Simulation summary

formula & space group & case & observed & theory & remark & result \\
\hline
aluminum nitride (AlN) & - & - & band gap 6.2 eV (wurtzite, 300 K, direct) & evGW0 from r2SCAN & - & E$_g$^dir (evGW₀) 6.60 eV \\
Cd2 Ge1 Te4 & I$\bar{4}$ & - & - & r2SCAN+rVV10 & - & mass per unit volume 5.84 g/cm3; formation energy ΔE$_{cp}$ relative to the most competing phases 5 meV/atom; E$_{coh}$ 2.70 eV per atom \\
lead titanium oxide (PbTiO$_3$) & P6$_3$mc & - & PbTiO3 (tetragonal, P4mm): density 7.94 g/cm³ (calculated from crystal structure) & r2SCANh & - & calculated lowest direct bandgap 3.40 eV; calculated band gap including spin-orbit coupling 3.23 eV; mass per unit volume 7.81 g/cm3; formation energy ΔE$_{cp}$ relative to the most competing phases 44 meV/atom \\
palladium telluride (Pd$_8$Te) & I4/mmm & - & - & the Boltzmann equation for a metal (r2SCAN, scaled by Ziman's formula, with PBEsol's spin-orbit correction) & - & ρ$_{ph}$(77 K) from Ziman's resistivity formula 4.15 μΩ cm \\
YAgO2 & R-3m & wavelength: 193 & - & HSE06 & - & HSE06 refractive index at 193 nm 1.72; birefringence at 193 nm from the HSE06 band structure 0.518 \\
(40$\bar{3}$)-oriented Ge3 P5 surface & C2/m & - & - & r2SCAN & may be polar & surface energy γ 0.3 J/m^2 \\
barium tin sulfide (Ba$_3$Sn$_2$S$_3$) & I4/mmm & - & - & r2SCAN+rVV10 & - & mass per unit volume 4.86 g/cm3; E$_{coh}$ 4.49 eV per atom; electronic DOS g(E$_F$) 0.236 per eV per atom \\
Ga2AlAs3 & C2 & - & - & HSEsol & without LO-TO splitting & ω$_{max}$(Γ) 374 1/cm \\
Os2B & P63/mmc & - & - & r2SCAN & - & mass per unit volume 18.69 g/cm3; formation energy ΔE$_{cp}$ relative to the most competing phases 51 meV/atom; E$_{coh}$ 7.60 eV per atom; electronic DOS g(E$_F$) 0.40 per eV per atom \\
rubidium thallium aluminum oxide (RbTlAl$_2$O$_4$) & Pmn2$_1$ & - & - & HSE06 & - & calculated lowest direct bandgap 5.28 eV \\
indium aluminum oxide (InAlO$_3$) & Pna2$_1$ & - & - & r2SCAN & - & mass per unit volume 5.59 g/cm3; formation energy ΔE$_{cp}$ relative to the most competing phases 70 meV/atom; E$_{coh}$ 5.41 eV per atom \\
calcium magnesium sulfide (Ca$_4$MgS$_5$) & I4/mmm & - & - & r2SCANh & - & net magnetization 0.0 μB per atom \\
Cs1 N1 O26 Sb1 Ta1 W6 & R3 & - & - & r2SCAN+U & - & formation energy from the elements -2.0 eV per atom \\
Co-Al compound Co$_{17}$Al$_{15}$ & P4/mmm & - & - & r2SCAN & - & formation energy from the elements -0.5 eV per atom \\
ordered Ga$_{0.5}$Al$_{0.5}$Sb$_{0.75}$As$_{0.25}$ & P$\bar{4}$m2 & - & - & r2SCANh & - & formation energy from the elements -0.3 eV per atom \\
lithium niobium oxide (LiNb$_3$O$_8$) & P2$_1$/c & - & - & r2SCAN & - & mass per unit volume 4.99 g/cm3; formation energy ΔE$_{cp}$ relative to the most competing phases -14 meV/atom; E$_{coh}$ 6.50 eV per atom \\
LiH & Fm-3m & - & - & r2SCAN+rVV10 & - & effective electron mass m$_n$* in the direction of lowest mass 0.31 m0; electron effective mass in the heaviest direction 0.31 m0; energy separation between the CBM and the opposite-spin conduction band edge 0.00 eV; m$_h$* along the lightest direction 0.49 m0; highest hole effective mass in any crystal direction 0.49 m0; energy separation between the VBM and the opposite-spin valence band edge 0.00 eV \\
neodymium hafnium sulfide (NdHf$_3$S$_6$) & Cmcm & - & - & r2SCAN+rVV10 & - & photon-energy span of the optically clear window above the lowest-lying plasmon mode 0.00 eV; spectral width of the hyperbolic region 0.71 eV; CIE 1976 a,b chroma 10; CIELAB lightness 49; a* 6; b* color value (+ yellow, − blue) -9 \\
2H-MoS$_2$ & P6$_3$/mmc & - & - & DD-RSH-CAM with spin-orbit coupling & - & calculated energy gap 1.5 eV \\
O7 P2 V2 & P2$_1$/c & - & - & r2SCAN+U & - & G 55 GPa; Young's modulus 143 GPa \\
zirconium molybdenum nitride (Zr$_2$MoN$_2$) & P4/nmm & - & - & phonons alone in PBEsol, at 300 K & - & electron mean free path λ (300 K) 15.0 nm \\
InGa2N3 & Imm2 & - & - & r2SCAN+rVV10 & - & G 88 GPa; Young's modulus 226 GPa \\
tantalum tungsten boride (Ta$_5$W$_4$B$_2$) & Cmmm & - & - & r2SCAN & - & mass per unit volume 17.00 g/cm3; formation energy ΔE$_{cp}$ relative to the most competing phases 18 meV/atom; E$_{coh}$ 8.02 eV per atom; electronic DOS g(E$_F$) 0.36 per eV per atom \\
(111)-oriented Ag2 Au1 Ge2 P6 Si3 surface & I$\bar{4}$2m & - & - & r2SCAN & may be polar & surface energy γ 1.0 J/m^2 \\